First-principles data

With r²SCAN, we obtain for YSi3 in I4/mmm a mean Bader charge (Y) of 1.60 e and a mean Bader charge (Si) of -0.53 e. Calculations on ZnRuNi2N in P4/mmm with r²SCAN yield an elastic constant (C11) of 350 GPa, an elastic constant (C12) of 160 GPa, an elastic constant (C13) of 148 GPa, an elastic constant (C33) of 493 GPa, an elastic constant (C44) of 82.5 GPa and an elastic constant (C66) of 81.9 GPa. With r²SCAN, we obtain for ReCuBa2O6 in R-3m a volume of 13.9 Å³/atom. With r²SCAN, we obtain for SnYLa2 in P4/mmm an electrons per atom (filled shells, La 5d) of 2.4, a band centre from the Fermi level (filled shells, La 5d) of -1.32 eV, an electrons per atom (filled shells, La 4f) of 0.1, a band centre from the Fermi level (filled shells, La 4f) of -0.88 eV, an electrons per atom (filled shells, Y 4d) of 1.9 and a band centre from the Fermi level (filled shells, Y 4d) of -1.24 eV.